DFT results

Crystal, Method, Result
−2% strained Pt3Sn/Pt(111) surface at 110 °C, RPBE harmonic vibrations, frequency of the M–CO stretching mode for atop-bound CO 488 1/cm
+1% strained Pd3Zn/Ru(0001) surface at 285 °C, RPBE harmonic vibrations, frequency of the M–CO stretching mode for atop-bound CO 400 1/cm; C–O stretching frequency of atop CO 2047 1/cm
+0.8% strained Au3Pd/Re(0001) surface at 90 °C, RPBE harmonic vibrations, frequency of the M–CO stretching mode for atop-bound CO 374 1/cm
Pt3Au/Re/Ru(0001) slab strained by +1.5% and held at 120 °C, RPBE harmonic vibrations, frequency of the M–CO stretching mode for atop-bound CO 443 1/cm; C–O stretching frequency of atop CO 2055 1/cm